We ran r2SCAN on CuInSn in P4/nmm, #129 and found that its calculated electronic band gap is 0.00 eV.
We ran B3LYP on Sn$_{2}$PtSSe$_{5}$ in P3m1, #156 (at 4 GPa) and found that its calculated electronic band gap is 0.72 eV.
When Sc$_{5}$Nb$_{2}$O$_{12}$ in C2/m, #12 (-1% biaxial strain in the (100) plane) is calculated with HSE06, the calculated electronic band gap is 0.00 eV.
When Cu4Ge2SeSTe4 in Cm is calculated with HSE06, the calculated electronic band gap is 0.00 eV.
We ran HSE06 on Mo$_{2}$GeSn in R$\bar{3}$m, #166 and found that its calculated electronic band gap is 0.00 eV.
When Ba$_{2}$Au$_{2}$Ag$_{2}$Sn$_{3}$Ge in C2, #5 is calculated with r2SCAN, the calculated electronic band gap is 0.00 eV.
We ran LDA on AgTlS in Pnma, #62 and found that its calculated electronic band gap is 0.34 eV.
We ran LAK on Ta2NbOs3Rh6 in C2/m and found that its calculated electronic band gap is 0.00 eV.
When PtS in P42/mmc is calculated with LDA, the calculated electronic band gap is 0.39 eV. Experimentally, it has a band gap of 0.64 eV (tetragonal, B17, polycrystal, thermal gap, p-type).
We ran WC on BaAgAl$_{2}$Si in Imm2, #44 and found that its calculated electronic band gap is 0.00 eV.
We ran HISS on Sc2TiSe4 in Cmmm and found that its calculated electronic band gap is 0.00 eV.
We ran HSE06 on CsAcOSe in R3m, #160 and found that its calculated electronic band gap is 2.66 eV.
When LaPt$_{4}$Al$_{3}$ in R$\bar{3}$m, #166 (+1.5% biaxial strain in the (11-20) plane) is calculated with r²SCAN-L, the calculated electronic band gap is 0.00 eV.
We ran r²SCAN+SOC on LiCu$_{2}$SbS$_{4}$ in I$\bar{4}$2m, #121 and found that its calculated electronic band gap is 0.39 eV.
When AuGeBi in P3m1, #156 is calculated with PBEsol, the calculated electronic band gap is 0.00 eV.
When AlB5P5As in Pm is calculated with r²SCAN+D3(BJ) (remark: doubtful: the gap is so narrow that the bands may be crossed or inverted), the calculated electronic band gap is 0.14 eV.